Task: estimate the r2SCAN meta-GGA result for the In_Ga–O_N center in gallium nitride (charge +1, atom: N with 3 Ga at 1.93 to 1.94 Å and 1 In at 2.09 Å, 2.1 Å from the defect).
Answer: ground-state Bader charge of N -1.59 e and shift in the QTAIM atomic charge of N from its value in the defect-free crystal 0.02 e

Q: What does r2SCAN on r2SCAN+rVV10 geometries give for an N atom (bonded to C and W; one of 2 alike) of intact adsorbed W(NtBu)2(NMe2)2 on surface-hydroxylated m-HfO2(-111) (2.3 OH_t and 2.3 OH_br per nm²) (coverage 0.57 per nm²) (remark: at best metastable, as a reacted form is lower)?
A: The ground-state Bader charge of N is -1.16 e, the q_Bader(N) with the core hole (hole charge included) is -1.08 e and the Bader electron gain ΔN of the adsorbate in response to core ionization (overestimates the transferred charge) is 0.20.